Within r²SCAN-D4//ωB97X-D3(BJ), the gas-phase ion-pair formation e⁻ + tBuNH2 → (CH3)2CNH2⁺ + CH3⁻ + e⁻ (parent molecule: tert-butylamine) (remark: not checked against measurements) is found to have a thermochemical reaction threshold ΔE(0 K) of 8.53 eV.
The reaction Si3H8(g) → Si3H7* + H* (dissociative adsorption) at the two atoms of one dimer (bare Si and bare Si) on clean (001) surface of silicon with 2×1 periodicity (2.36 nm² supercell) was studied in transition-state theory on RPBE//r²SCAN+rVV10 (remark: r2SCAN+rVV10 missed its lab check on barriers; a lower path may exist), where its log10 r (r in s⁻¹ per free site), from the gas phase at 1 Torr and 400 °C equals -3.4, its log10 r (r in s⁻¹ per free site), from the gas phase at 1 Torr and 600 °C equals -2.6, its log10 r (r in s⁻¹ per free site), from the gas phase at 1 Torr and 800 °C equals -2.1 and its log10 r (r in s⁻¹ per free site), from the gas phase at 1 Torr and 1000 °C equals -1.7.
SiCl$_3$N(CH$_3$)$_2$ adsorbed on Si-terminated t-MoSi$_2$(112) was studied in rev-vdW-DF2 (remark: this method missed its lab check), where its adsorption energy ΔE$_{ads}$ (exothermic negative) equals -0.96 eV and its formation energy against CH$_4$(g), NH$_3$(g), SiH$_4$(g), HCl(g) and H$_2$(g) equals -2.05 eV.
an O vacancy in amorphous In-Ga-Zn oxide (In:Ga:Zn = 1:1:4) (156-atom sample no. 6) was studied in r2SCAN (remark: a learned potential made the glass; not checked against measurements; the RPA puts such levels lower in energy), where its E$_{CBM}$ − ε(+2/0), each charge state in its own ground-state site equals -0.47 eV.
The reaction Ti-O + NH3 → Ti-NH2 + H-O of one molecule with one Ti-O bond in TiO$_2$ (amorphous) (single typical site: bond length 2.02 Å, Ti under attack with 6 O neighbors, departing O with 3 Ti neighbors and angles to the bond of 109° and 129°) was studied in r²SCAN+rVV10 (remark: not checked against measurements; a learned potential made the glass; other bonds change too; the search is unsure in glasses with a metal), where its pre-reaction complex (PRC) formation energy from the free gas molecule and the empty glass host equals 1.46 eV.
gas-phase ZrF$_3$(OH) fragmentation yielding ZrF$_3$ and OH was studied in r²SCAN-D4//ωB97X-D3(BJ) (remark: not checked against measurements), where its energy required to break the bond at T = 0 K equals 5.41 eV.
Within transition-state theory on PBE0-D3(BJ), the gas-phase reaction PH2(OEt) → PH2(OH) + C2H4 (remark: not checked against measurements) is found to have a log10 of the high-pressure-limit unimolecular rate constant k∞ in s⁻¹ at 200 °C of -14.5, a log10 of the high-pressure-limit unimolecular rate constant k∞ in s⁻¹ at 300 °C of -9.5 and a log10 of the high-pressure-limit unimolecular rate constant k∞ in s⁻¹ at 400 °C of -6.0.
An O atom (bonded to 2 In and 2 Zn; to 2 In, 1 Ga and 1 Zn without the defect; 2.95 Å from the defect) at an O vacancy (charge +2; the missing O was bonded to 3 In and 1 Zn; nearest metals In at 2.4 Å, In at 2.6 Å, Zn at 2.6 Å, In at 2.7 Å and In at 3.3 Å) in amorphous In-Ga-Zn oxide (In:Ga:Zn = 4:1:1) was studied in r2SCAN (remark: such values missed their lab check; a learned potential made the glass), where its ¹⁷O NMR quadrupolar coupling parameter C_Q equals 3.50 MHz and its asymmetry parameter of the nuclear quadrupole interaction equals 0.50.
An O atom (bonded to 4 In; 3.04 Å from the defect) at interstitial H (charge -1; as a hydroxyl; nearest metals In at 2.4 Å, In at 2.6 Å, Zn at 2.6 Å, In at 2.6 Å and In at 3.3 Å) in amorphous phase of In-Ga-Zn-O with 2:1:1 cation stoichiometry was studied in r2SCAN (remark: such values missed their lab check; a learned potential made the glass; it may ionize in a larger cell; metals trap two of the electrons, and in HSE06 such forms are almost never as stable as charge +1), where its ¹⁷O NMR quadrupolar coupling parameter C_Q equals -2.67 MHz and its asymmetry parameter of the nuclear quadrupole interaction equals 0.59.
the fragmentation of the cyclic adsorbate C(CH$_2$CH$_3$)(SiH$_2$)CHCHCHCH into ethyl-Cp and SiH$_2$ adspecies on the nickel/silicon-terminated (111) facet of NiSi was studied in r²SCAN+rVV10//rev-vdW-DF2 (remark: not checked against measurements), where its reaction energy at infinite separation of the adsorbed species equals -0.86 eV.
a regular In-O bond near the interface of amorphous Al2O3 on amorphous InGaZnO4 (3.3 Å into the amorphous InGaZnO4 from interface 2, total charge 0, reaction: In-O + H2 → In-H + H-O) was studied in RPBE (remark: one path at one site in one model; may include a change elsewhere in the stack; the products have a lower arrangement; not checked against measurements), where its energy of the final state with respect to the neutral site plus free H$_2$ equals 1.58 eV.
vacancy-compensated Ga-doped Pca2₁ Hf$_{0.5}$Zr$_{0.5}$O$_2$, Ga on 6.25% of cation sites and vacancies on 1.56% of O sites (ε$_{xx}$ = ε$_{yy}$ = +1% referred to the polar phase's (111) plane, this phase's own lowest-energy orientation, one SQS realization, Hf$_{15}$Zr$_{15}$Ga$_2$O$_{63}$) was studied in PBEsol (remark: not checked against measurements), where its theoretical E$_g$ (counting any defect levels) equals 3.53 eV.
Within r2SCAN, an O atom (bonded to 1 In and 2 Zn; 3.63 Å from the defect) at an O vacancy holding one H (charge +1; as H on metal; the missing O was bonded to 2 In, 1 Ga and 1 Zn; nearest metals In at 1.8 Å, Zn at 2.2 Å, Ga at 2.2 Å, In at 2.5 Å and Zn at 3.4 Å) in amorphous phase of In-Ga-Zn-O with 1:3:6 cation stoichiometry (remark: such values missed their lab check; a learned potential made the glass; includes a lasting rearrangement of the glass) is found to have a ¹⁷O NMR quadrupolar coupling parameter C_Q of 4.56 MHz and an asymmetry parameter of the nuclear quadrupole interaction of 0.85.
A Zn atom (bonded to 4 O; 3.40 Å from the defect) at an O vacancy (charge +2; the missing O was bonded to 3 In and 2 Zn; nearest metals In at 2.0 Å, In at 2.4 Å, Zn at 2.5 Å, Zn at 2.7 Å and In at 2.7 Å) in non-crystalline In-Zn oxide of metal composition In:Zn = 1:1 was studied in HSE06 on r²SCAN geometries (remark: such values missed their lab check; a learned potential made the glass), where its ⁶⁷Zn quadrupole coupling C_Q (eQV_zz/h) equals 25.8 MHz.
A Cl atom (in Cl2Si; bonded to Si; one of 2 alike) of reacted Si2Cl6 (split into Cl3Si2 (on Ru) and 3 × Cl (on Al and Ru)) on RuAl(110) (clean surface) (adsorbate coverage of 1.00 per nm²) was studied in r²SCAN on r²SCAN+rVV10 geometries (remark: other products may be lower), where its Cl Bader charge (ground state) equals -0.75 e, its q$_{Bader}$(Cl) with the core hole (hole charge included) equals -0.06 e and its extra electrons in the adsorbate's Bader volumes with the core hole relative to the ground state (overestimate of charge transfer) equals 0.86.
the gas-phase oxygen transfer Ir(acac) + N2O → IrO(acac) + N2 (acac: acetylacetonate) was studied in transition-state theory with Eckart tunneling on PW6B95-D3(BJ)//ωB97X-D3(BJ) (remark: the same calculation in ωB97M-V missed its lab check on rates; in ωB97M-V at 300 °C it's limited by collisions, so only an upper bound; needs a change of spin, so may be far slower; overstated, as the saddle lies below the reactants; strong spin-orbit coupling is left out), where its decadic logarithm of the infinite-pressure rate coefficient in cm³ s⁻¹ molecule⁻¹ for the singlet route at 100 °C equals -9.4, its decadic logarithm of the infinite-pressure rate coefficient in cm³ s⁻¹ molecule⁻¹ for the singlet route at 200 °C equals -9.4, its decadic logarithm of the infinite-pressure rate coefficient in cm³ s⁻¹ molecule⁻¹ for the singlet route at 300 °C equals -9.4 and its decadic logarithm of the infinite-pressure rate coefficient in cm³ s⁻¹ molecule⁻¹ for the singlet route at 400 °C equals -9.6.